Crystal, System, Theory, Remark, Result
elementary step AlH(CH3)2* → Al(CH3)2* + H* over Al/Sc-terminated Al3Sc(111) with 16.4 Al adatoms per nm², cell cross-section 1.16 nm^2, harmonic transition-state theory on r2SCAN+rVV10//rev-vdW-DF2, "the same calculation in rev-vdW-DF2 missed its lab check on clean surfaces' barriers; the surface itself rearranges; the layer rearranges into a lower form than its reference; an adsorbed state may be short-lived; the barrier may be too high, as the path starts above the reactants' lowest state; counts from the reactant's rearranged layer", "decadic logarithm of the forward rate coefficient in s⁻¹ at 200 °C 8.2; decadic logarithm of the forward rate coefficient in s⁻¹ at 300 °C 9.1; decadic logarithm of the forward rate coefficient in s⁻¹ at 400 °C 9.8; log10(k_rev/s⁻¹) at 300 °C, per site at unit coverages 11.2"
dissociation of adsorbed Ru(cyclo[C(CH2CH2)CHCHCHCHCH])(CH2CHCHCH2) into Ru(CH2CHCHCH2)* and cyclo[C(CH2CH2)CHCHCHCHCH]* on Ru(10-15), -, harmonic transition-state theory on rev-vdW-DF2, "this method missed its lab check on barriers; a bond is so stretched that an adsorbate may be little more than its pieces; the barrier may be too low, as DFT didn't follow the whole path", decadic logarithm of the forward rate coefficient in s⁻¹ at 200 °C 10.7; decadic logarithm of the forward rate coefficient in s⁻¹ at 300 °C 11.1; decadic logarithm of the forward rate coefficient in s⁻¹ at 400 °C 11.3
CHNH* → CH* + NH* on Al/Ni-terminated NiAl(110), -, harmonic transition-state theory on RPBE//rev-vdW-DF2, -, "decadic logarithm of the forward rate coefficient in s⁻¹ at 200 °C 3.7; decadic logarithm of the forward rate coefficient in s⁻¹ at 300 °C 5.3; decadic logarithm of the forward rate coefficient in s⁻¹ at 400 °C 6.5; log10(k_rev/s⁻¹) at 300 °C, per site at unit coverages 2.0"
the reaction SiHN(C(CH3)(NCH3))(CH3)* → Me-amd* + SiH* on Ni/Si-terminated NiSi(111), "Me-amd: N,N'-dimethylacetamidinate", harmonic transition-state theory on rev-vdW-DF2, this method missed its lab check on barriers; the surface itself rearranges; the saddle has no imaginary mode on a rigid slab, decadic logarithm of the forward rate coefficient in s⁻¹ at 200 °C 11.1; decadic logarithm of the forward rate coefficient in s⁻¹ at 300 °C 11.6; decadic logarithm of the forward rate coefficient in s⁻¹ at 400 °C 12.0
CpH(ads) → Cp(ads) + H(ads) on W(110), -, harmonic transition-state theory on optB88-vdW//rev-vdW-DF2, the same calculation in rev-vdW-DF2 missed its lab check on barriers, "decadic logarithm of the forward rate coefficient in s⁻¹ at 200 °C 10.8; decadic logarithm of the forward rate coefficient in s⁻¹ at 300 °C 11.2; decadic logarithm of the forward rate coefficient in s⁻¹ at 400 °C 11.5; log10(k_rev/s⁻¹) at 300 °C, per site at unit coverages 5.3; log10 of the probability of reaction per surface impingement from the gas at 300 °C 0.0"
*CH3CH2CHC → *CH2CH2CHC + *H over Ir(211), -, harmonic transition-state theory on r2SCAN+rVV10//rev-vdW-DF2, the same calculation in rev-vdW-DF2 missed its lab check on barriers, "decadic logarithm of the forward rate coefficient in s⁻¹ at 200 °C 9.8; decadic logarithm of the forward rate coefficient in s⁻¹ at 300 °C 10.3; decadic logarithm of the forward rate coefficient in s⁻¹ at 400 °C 10.6; log10(k_rev/s⁻¹) at 300 °C, per site at unit coverages 5.4"
"O–P bond cleavage in adsorbed PO, leaving O* and P*, on CoAl(110) with mixed Al/Co termination", -, harmonic transition-state theory on r2SCAN+rVV10//rev-vdW-DF2, the same calculation in rev-vdW-DF2 missed its lab check on barriers; the slab's lower magnetic state isn't used, "decadic logarithm of the forward rate coefficient in s⁻¹ at 200 °C 10.0; decadic logarithm of the forward rate coefficient in s⁻¹ at 300 °C 10.5; decadic logarithm of the forward rate coefficient in s⁻¹ at 400 °C 10.8; log10(k_rev/s⁻¹) at 300 °C, per site at unit coverages 6.0"
CH3CHCH2* -> CH3CHCH* + H* on γ-TiAl(110) with Al termination, -, harmonic transition-state theory on RPBE//rev-vdW-DF2, -, "decadic logarithm of the forward rate coefficient in s⁻¹ at 200 °C 2.9; decadic logarithm of the forward rate coefficient in s⁻¹ at 300 °C 4.3; decadic logarithm of the forward rate coefficient in s⁻¹ at 400 °C 5.3; log10(k_rev/s⁻¹) at 300 °C, per site at unit coverages 4.3; log10 of the probability of reaction per surface impingement from the gas at 300 °C -12.5"